{"formula": "O interstitial near the amorphous Al2O3/monolayer MoS2 interface", "case": "0.2 Å into the monolayer MoS2 from interface 1, bonded to 1 S at charge 0, bonded to 1 Al + 1 S at charge -2", "xc": "HSE06+D3(BJ)", "remark": "one site in one model; shallow levels aren't counted; includes a wider rearrangement of the stack", "q (stable for all EF in the 1L-MoS2 gap) [e]": 0.00}